## a shorted capacitor of polar (Pca21) Hf0.5Zr0.5O2 (001) between W(110) electrodes, 8 cation planes thick, ordered alloy, bcc W strained to fit the film, abrupt single-domain model, polarization counted from cubic fluorite, with 1/2 F added for each outermost cation at its top interface, polarized toward the top interface, planes counted from the interface that the polarization points away from
r2SCAN+rVV10 results
remark: not checked against measurements
DOS at the Fermi level in cation layer 7: 0.0052 per eV per cation
DOS at the Fermi level in cation layer 8: 0.13 per eV per cation